Computed values

[PBEsol on r2SCAN geometries] tantalum interstitial in amorphous Cu50Zr50, atom relaxed after insertion at the largest voids, unweighted mean over sites (remark: the same calculation in r2SCAN missed its lab check; a learned potential made the glass; single hops understate the barrier to diffusion): single-hop diffusion barrier, easiest hop = 0.92 eV
[HSE06 on r2SCAN geometries] Ga2O3 (amorphous), Ga atom (bonded to 5 O at 1.84 to 2.09 Å), defect-free, melt-quenched sample 6 (remark: such values missed their lab check; a learned potential made the glass): ⁷¹Ga quadrupole coupling constant (C_Q) = 9.3 MHz
[harmonic transition-state theory on RPBE//rev-vdW-DF2] reaction CH3C(O)CHC(CH2)O* + O* → CH2C(O)CHC(CH2)O* + OH* on the Ir(100) surface: lg(k_f/s⁻¹) at 200 °C, site-normalised, unit coverages = 6.3, lg(k_f/s⁻¹) at 300 °C, site-normalised, unit coverages = 7.5, lg(k_f/s⁻¹) at 400 °C, site-normalised, unit coverages = 8.4, log10 of the reverse rate coefficient in s⁻¹ per surface site at 300 °C, for unit coverages of the reacting species = 3.9
[DFT (PBEsol)] tetragonal (P42/nmc) ZrO2 with Al on 12.5% of the cation sites and compensating vacancies on 3.12% of the O sites, clamped to the polar phase's (111) plane at -2% biaxial strain, in its own lowest orientation, one quasi-random Zr28Al4O62 cell (remark: not checked against measurements; the tetragonal cell is distorted, and is tetragonal only on average): shortest pseudocubic lattice parameter = 5.030 Å, intermediate-length cell edge in the pseudocubic setting = 5.066 Å, largest pseudocubic lattice parameter = 5.134 Å